Computed values

Within PBEsol, ilmenite-type zinc metastannate (R-3, No. 148) (under uniaxial strain of +1.2% in the [0001] direction) is found to have a mean atomic volume of 11.5 Å³ per atom.
Within TPSS, TaRu3Si2 (P4/mmm, No. 123) is found to have a DOS near E_F (about ±0.2 eV) of 0.543 states/eV per atom.
Within r²SCAN, ZrGe (Cmcm) (+3% biaxial strain in the (001) plane, other dimensions held) is found to have a DOS near E_F (about ±0.2 eV) of 0.388 states/eV per atom, an average v_F of 4.163 10⁵ m/s, a strain energy per atom of 30.01 meV atom⁻¹ and an average in-plane normal stress (+ tensile, − compressive) of 7.898 GPa.
Within SevenNet-0 (machine-learned potential), KTl2TaO4 (Cm, No. 8) is found to have a lowest optical-branch frequency at the BZ center (negative for an imaginary mode) of 28.27 cm⁻¹.
Within HSE06, Sr2AlBiO6 (I4/m) is found to have a unit-cell parameter a of 5.566 Å, a lattice constant c of 8.040 Å, a mass density of 6.764 g/cc and an average nearest-neighbour interatomic distance of 2.075 Å.
InAl3P2As2 (Cm, No. 8) was studied in r²SCAN, where its mean atomic volume equals 22.9 Å³ per atom.
Within SG4, Cs2TiSe3 (Cmcm, No. 63) is found to have a mean atomic volume of 33.9 Å³ per atom.
Within LDA, Sc2Si (P63/mmc) is found to have an E_form of -0.66 eV per atom.
Hf2RuCu (P4/mmm) was studied in PBEsol (remark: without LO-TO splitting), where its maximum zone-center phonon frequency (no LO-TO splitting) equals 182 cm⁻¹.
Within PET-MAD-S 1.6 (machine-learned potential), In4GaP4Sb (Imm2, No. 44) is found to have a lowest optical-branch frequency at the BZ center (negative for an imaginary mode) of 38.24 cm⁻¹.
MoMn2Si (Fm-3m, No. 225) was studied in PET-OMAD-S (machine-learned potential), where its bulk modulus B equals 265 GPa.
Au2CdSiTe4 (I-42m, No. 121) was studied in optB88-vdW, where its maximum zone-centre vibrational frequency of the computational cell equals 310.3 cm⁻¹.
Within PBEsol, Fe2Co3Pt (P4mm, No. 99) (remark: doubtful: it relaxed to a cell whose proportions differ from the given one's by over 8%; without LO-TO splitting) is found to have a maximum zone-center phonon frequency (no LO-TO splitting) of 288 cm⁻¹.
In experiments on Ag3Sn (Pmmn), the formation enthalpy is -16.8 kJ/mol (298 K). Ag3Sn (P63/mmc) was studied in SCAN+rVV10 (remark: doubtful: it includes the strain energy of another functional's geometry), where its E_form equals 0.01 eV per atom.
Within vdW-DF, GeHfO4 (Cmmm, No. 65) is found to have a Debye temperature from elastic wave velocities of 548.8 K.
Al2CTe (P-4m2, No. 115) was studied in HSE06, where its computed E_gap equals 0.00 eV.